crystal, system, method, remark, quadrupole coupling C_Q of ¹⁷O [MHz], field-gradient asymmetry η
low-density a-InGaZnO4 (ρ = 5.53 g/cm³), "O atom (of a hydroxyl; neighbours In at 2.18 Å (which has 5 O), In at 2.30 Å (5 O), In at 2.35 Å (6 O); H at 0.977 Å; 0.98 Å from the defect) at interstitial H (charge +1; as a hydroxyl; nearest metals In at 2.6 Å, In at 2.6 Å, In at 2.7 Å, Ga at 2.8 Å and Ga at 2.8 Å)", HSE06 on r2SCAN geometries, such values missed their lab check; a learned potential made the glass; includes a lasting rearrangement of the glass, -4.83, 0.57